* orthorhombic Sc3Co (No. 19): r²SCAN nearest neighbours (Sc–Co) 2.44 Å
* V5WMo6 (Immm): r²SCAN nearest neighbours (V–Mo) 2.64 Å, nearest neighbours (W–Mo) 2.68 Å
* monoclinic Y(CH3ON)2(HCO2)3 (No. 5): r²SCAN nearest neighbours (N–H) 1.01 Å, nearest neighbours (H–C) 1.09 Å, nearest neighbours (C–O) 1.25 Å, nearest neighbours (Y–O) 2.31 Å
* tetragonal SrLa2Fe2O7 (No. 107): r2SCAN+U nearest neighbours (Fe–O) 1.95 Å, nearest neighbours (La–O) 2.35 Å, nearest neighbours (Sr–O) 2.41 Å
* Cu4InGe (F-43m): r²SCAN nearest neighbours (Cu–Cu) 2.47 Å, nearest neighbours (Cu–Ge) 2.90 Å, nearest neighbours (Cu–In) 2.90 Å
* ZrGaSn (Cmcm): r²SCAN nearest neighbours (Ga–Ga) 2.57 Å, nearest neighbours (Sn–Sn) 2.88 Å, nearest neighbours (Zr–Ga) 2.94 Å
* orthorhombic Y2CoIrAl (No. 44): r²SCAN nearest neighbours (Co–Ir) 2.46 Å, nearest neighbours (Co–Al) 2.55 Å, nearest neighbours (Y–Co) 2.91 Å
* monoclinic Sr3Cu4Al2 (No. 12): r²SCAN nearest neighbours (Cu–Al) 2.46 Å, nearest neighbours (Sr–Cu) 3.02 Å
* monoclinic Ba2ZnBiAs (No. 11): r2SCAN+rVV10 nearest neighbours (Zn–As) 2.35 Å, nearest neighbours (Zn–Bi) 2.78 Å, nearest neighbours (Ba–As) 3.12 Å
* monoclinic Na2UPuTe4 (No. 10): r2SCAN+rVV10 nearest neighbours (Pu–Te) 3.15 Å, nearest neighbours (U–Te) 3.15 Å, nearest neighbours (Na–Te) 3.22 Å
* orthorhombic BaPb2SnS4 (No. 74): r2SCAN+rVV10 nearest neighbours (Pb–S) 2.96 Å, nearest neighbours (Sn–S) 2.97 Å, nearest neighbours (Ba–S) 3.06 Å
* triclinic CoSb2O3At2 (No. 2): r2SCAN+rVV10 nearest neighbours (Co–O) 1.96 Å, nearest neighbours (Sb–O) 2.03 Å, nearest neighbours (Co–At) 2.75 Å, nearest neighbours (Sb–At) 3.21 Å